When the oxidation of the Ge–Si bond in the SiGe cluster model GeHF2-SiH3 by HO2⁻ in water (multistep oxidation in 1 M etchant with 3 extra explicit solvent waters) is calculated with r²SCAN-D4/SMD//B3LYP-D4 (remark: this method missed its lab check; the change with temperature is unreliable; counts from a minimum that may not be reached; ωB97M-V's barriers for Ge and SiGe are far above those from measured etch rates), the log₁₀(k_TST/s⁻¹) per bond (80 °C, [etchant] = 1 M) is 4.2.
We ran LC-ωPBE-D3(BJ)/SMD//B3LYP-D4 on the Si-C bond-breaking step in the wet etch of Si(OSiH3)(OH)2-CH3 (cluster model of an organosilicate low-k dielectric) by aqueous OH⁻ with N(CH3)4⁺ (microsolvated by 3 additional H2O, c(preassociated etchant) = 1 mol/L, associative path) (remark: this method missed its lab check; the change with temperature is unreliable; B3LYP-D4 and ωB97M-V disagree, so the saddle may be misplaced) and found that its base-10 logarithm of the per-bond Eyring rate in s⁻¹ at 80 °C and a pre-associated etchant concentration of 1 mol L⁻¹ is -8.4.
We ran LC-ωPBE-D3(BJ)/SMD//B3LYP-D4 on H3PO4-mediated Si–O bond scission in the SiO2 model cluster SiF3-OSiH3 in water (4 additional explicit water molecules, 1 M etchant, associative mechanism) (remark: this method missed its lab check; the change with temperature is unreliable) and found that its log₁₀(k_TST/s⁻¹) per bond (80 °C, [etchant] = 1 M) is 5.4 and its log₁₀(k_TST/s⁻¹) per bond (160 °C, [etchant] = 1 M) is 4.7.
When the aqueous cleavage of the Si-O bond of Si(OSiH3)2(CH3)-OSiH3 (a cluster model of a low-k organosilicate) by HF2⁻ with NH4⁺ (3 further explicit waters, etchant at 1 mol/L, its parts already together, associative path) is calculated with ωB97M-V/SMD//B3LYP-D4 (remark: this method missed its lab check), the base-10 logarithm of the per-bond Eyring rate in s⁻¹ at 25 °C and a pre-associated etchant concentration of 1 mol L⁻¹ is 1.8.
When the SiH(SiH3)2-H + H2O2 reaction (aqueous Si-H oxidation, cluster model of Si) (with 1 more explicit water and 1 M etchant, oxidation over multiple steps) is calculated with PBE0-D3(BJ)/SMD//B3LYP-D4 (remark: this method missed its lab check; the change with temperature is unreliable), the log₁₀(k_TST/s⁻¹) per bond (80 °C, [etchant] = 1 M) is -10.0.
We ran LC-ωPBE-D3(BJ)/SMD//B3LYP-D4 on the aqueous cleavage of the Sc-N bond of ScCl2(H2O)-NHSc(OH)2(H2O) (a cluster model of ScN) by HCl (3 further explicit waters, etchant at 1 mol/L, its parts already together, a path on which the metal first binds the new group) (remark: this method missed its lab check; the change with temperature is unreliable; the metal has fewer neighbors than in many solids, so may react far more easily than its film; the metal may hold too few waters; ωB97M-V's barriers on metals are below measured ones; forms with a further bridge, which can be much lower, were left out) and found that its base-10 logarithm of the per-bond Eyring rate in s⁻¹ at 80 °C and a pre-associated etchant concentration of 1 mol L⁻¹ is 2.9.
When cleavage of the aluminum-nitrogen (Al-N) bond of the AlN model cluster AlCl2(H2O)-NHAl(OH)2(H2O) by H2O2 in water, the O-O bond of H2O2 remaining whole (with 3 extra explicit water molecules and 1 M etchant, route where the new group first attaches to the metal) is calculated with PBE0-D3(BJ)/SMD//B3LYP-D4 (remark: this method missed its lab check; the change with temperature is unreliable; the metal has fewer neighbors than in many solids, so may react far more easily than its film; the metal may hold too few waters; ωB97M-V's barriers on metals are below measured ones; forms with a further bridge, which can be much lower, were left out), the log₁₀(k_TST/s⁻¹) per bond (80 °C, [etchant] = 1 M) is 0.7.
We ran DLPNO-CCSD(T)/CBS//B3LYP-D4 plus ωB97M-V/SMD solvation on the oxidation of the Si–Si bond in the silicon cluster model SiH2F-SiH3 by HO2⁻ in aqueous solution (multistep oxidation in 1 M etchant with 3 extra explicit solvent waters) (remark: this method missed its lab check; the change with temperature is unreliable) and found that its log₁₀(k_TST/s⁻¹) per bond (80 °C, [etchant] = 1 M) is 8.5.
When Si–O bond cleavage by aqueous HF2⁻ in the low-k organosilicate cluster model Si(CH3)(OH)2-OSiH3 (6 additional explicit water molecules, 1 M etchant, associative mechanism) is calculated with r²SCAN-D4/SMD//B3LYP-D4 (remark: this method missed its lab check; the change with temperature is unreliable), the log₁₀(k_TST/s⁻¹) per bond (80 °C, [etchant] = 1 M) is 2.6.
When hydrolysis of the Ge–O bond in the GeO2 cluster model Ge(OH)3-OGe(OH)3 by H2O in aqueous solution (+6 explicit H2O, pure H2O, associative) is calculated with r²SCAN-D4/SMD//B3LYP-D4 (remark: this method missed its lab check; the change with temperature is unreliable), the log10(k_Eyring/s⁻¹) per bond at 80 °C in pure water is 7.9 and the log10(k_Eyring/s⁻¹) per bond at 160 °C in pure water is 6.5.
When the cleavage of the In–P bond by aqueous OH⁻ in the In(OH)2(H2O)-PH2 cluster model of InP (hydrolysis reaction, 3 additional explicit waters, etchant concentration 1 mol/L) is calculated with ωB97M-V/C-PCM//B3LYP-D4 (remark: this method missed its lab check; the change with temperature is unreliable; the metal has fewer neighbors than in many solids, so may react far more easily than its film; the metal may hold too few waters; ωB97M-V's barriers on metals are below measured ones), the log₁₀(k_TST/s⁻¹) per bond (80 °C, [etchant] = 1 M) is -3.1.
We ran PBE0-D3(BJ)/SMD//B3LYP-D4 on Si-C bond cleavage of the SiF3-CH2OH cluster by F⁻ in aqueous solution (pristine or plasma-exposed low-k film model) (3 additional explicit water molecules, 1 M etchant, associative mechanism) (remark: this method missed its lab check; the change with temperature is unreliable) and found that its log₁₀(k_TST/s⁻¹) per bond (80 °C, [etchant] = 1 M) is -5.2.
We ran ωB97M-V/C-PCM//B3LYP-D4 on the aqueous cleavage of the Ge-O bond of Ge(OGeH3)2(OH)-OGeH3 (a cluster model of GeO2) by HF2⁻ (3 further explicit waters, etchant at 1 mol/L, associative path) (remark: this method missed its lab check; the change with temperature is unreliable) and found that its log₁₀(k_TST/s⁻¹) per bond (80 °C, [etchant] = 1 M) is 6.2.
When the aqueous oxidation of the Ge-Si bond of GeH(SiH3)(OH)-SiH3 (a cluster model of SiGe) by H2O2 with F⁻ (3 further explicit waters, etchant at 1 mol/L, its parts already together, multistep oxidation) is calculated with r²SCAN-D4/SMD//B3LYP-D4 (remark: this method missed its lab check; the change with temperature is unreliable; ωB97M-V's barriers for Ge and SiGe are far above those from measured etch rates), the base-10 logarithm of the per-bond Eyring rate in s⁻¹ at 80 °C and a pre-associated etchant concentration of 1 mol L⁻¹ is 2.6.
When the cleavage of the Zr–O bond by aqueous HF2⁻ in the Zr(OH)3-OZr(OH)3 cluster model of ZrO2 (1 extra explicit water, etchant concentration 1 mol dm⁻³, route on which the metal binds the new group first) is calculated with PBE0-D3(BJ)/SMD//B3LYP-D4 (remark: this method missed its lab check; the change with temperature is unreliable; the metal has fewer neighbors than in many solids, so may react far more easily than its film; the metal may hold too few waters; with so few waters the barrier may be far off; ωB97M-V's barriers on metals are below measured ones; forms with a further bridge, which can be much lower, were left out), the log₁₀(k_TST/s⁻¹) per bond (80 °C, [etchant] = 1 M) is 4.7.
When the aqueous cleavage of the Ge-Ge bond of GeH(OH)2-GeH3 (a cluster model of germanium) by OH⁻ with N(CH3)4⁺ (3 further explicit waters, etchant at 1 mol/L, its parts already together, associative path) is calculated with r²SCAN-D4/SMD//B3LYP-D4 (remark: this method missed its lab check; the change with temperature is unreliable; ωB97M-V's barriers for Ge and SiGe are far above those from measured etch rates), the base-10 logarithm of the per-bond Eyring rate in s⁻¹ at 80 °C and a pre-associated etchant concentration of 1 mol L⁻¹ is 3.0.